Compound & Space group & Case & Functional & Result \\
\hline
MgHfZrIn & Pmmm & 2 + 2 superlattice & r²SCAN & electronic density of states near the Fermi level (within about 0.4 eV) 0.763 states/eV per atom \\
Ta-Nb-Mo compound TaNbMo$_8$ & P4/n, tetragonal & superlattice period 2 + 2 & GGA-PBEsol & electronic density of states near the Fermi level (within about 0.4 eV) 0.536 states/eV per atom \\
Pt2Al3 & P-3m1 & - & GGA-PBEsol & electronic density of states near the Fermi level (within about 0.4 eV) 0.184 states/eV per atom \\
Mg2YSi2 & I4/mmm & - & HSE06 & electronic density of states near the Fermi level (within about 0.4 eV) 0.354 states/eV per atom \\
Ta-Mo compound TaMo$_3$ & Fm$\bar{3}$m, cubic & - & HSE06 & electronic density of states near the Fermi level (within about 0.4 eV) 0.405 states/eV per atom \\
Hf4Cr2ZnCd & Pmmm & 2 + 2 superlattice & r²SCAN+rVV10 & electronic density of states near the Fermi level (within about 0.4 eV) 0.954 states/eV per atom \\
CrTi2HfC4 & Cm & - & GGA-PBEsol & electronic density of states near the Fermi level (within about 0.4 eV) 0.428 states/eV per atom; spin polarization ratio near the Fermi energy 25.58 %; maximum site-projected spin moment 0.937 μB \\
chromium cobalt nickel boride Cr$_4$CoNiB$_4$ & Pmmn, orthorhombic & superlattice period 2 + 2 & GGA-PBEsol & electronic density of states near the Fermi level (within about 0.4 eV) 0.690 states/eV per atom \\
V-Pd compound VPd$_2$ & Immm, orthorhombic & - & LDA & electronic density of states near the Fermi level (within about 0.4 eV) 0.803 states/eV per atom \\
YLuNi4Sb2 & P-6m2 & 1 + 1 superlattice & r²SCAN & electronic density of states near the Fermi level (within about 0.4 eV) 0.593 states/eV per atom \\
TaNbCo6 & P4/mmm & 1 + 1 superlattice & MS2 & electronic density of states near the Fermi level (within about 0.4 eV) 0.625 states/eV per atom \\
NbVC2 & P4/mmm & 1 + 1 superlattice & HISS & electronic density of states near the Fermi level (within about 0.4 eV) 0.364 states/eV per atom \\
tetragonal YC$_2$ & I4/mmm, tetragonal & - & r²SCAN & electronic density of states near the Fermi level (within about 0.4 eV) 0.238 states/eV per atom \\
Sr-Pt-Au-Zn compound Sr$_4$Pt$_2$AuZn & P$\bar{6}$m2, hexagonal & - & BLYP & electronic density of states near the Fermi level (within about 0.4 eV) 0.525 states/eV per atom \\
W$_4$BC & Pca2$_1$, orthorhombic & superlattice period 2 + 2 & MS2 & electronic density of states near the Fermi level (within about 0.4 eV) 0.446 states/eV per atom \\
nickel palladium silicide Ni$_2$Pd$_2$Si & Cmmm, orthorhombic & superlattice period 3 + 3 & r²SCAN & electronic density of states near the Fermi level (within about 0.4 eV) 0.734 states/eV per atom \\